Calculated properties

Within LAK + Boltzmann transport with a constant relaxation time, Nb5Ge3 [I4/mcm] (r2SCAN structure) (remark: the same calculation in r2SCAN missed its lab check on Hall coefficients for a constant mean free path) is found to have an ordinary low-field Hall coefficient R_H for B ∥ a at 295 K (negative for electrons) of -11.4 ×10⁻¹⁰ m³/C, a R_H (ordinary, B → 0, B ∥ c, T = 295 K, negative if electron-like) of -6.03 ×10⁻¹⁰ m³/C and a direction-averaged ordinary low-field Hall coefficient R_H at 295 K (negative for electrons) of -9.60 ×10⁻¹⁰ m³/C.